DFT results

r2SCAN+rVV10 run on 6-cation-layer (01-11) free-standing slab of La2O3 in the hexagonal P-3m1 phase, 3 O removed per face with 2 F added for each, per 55 Å² cell, 2×1 periodicity, orientation indexed to a = 3.9 Å, b = 3.9 Å, c = 6.1 Å (remark: not checked against measurements) finished: mean F–cation distance for 6-fold cation-coordinated F inside the film = 2.72 Å, mean Bader charge of F bound to 6 cations inside the film = -0.82 e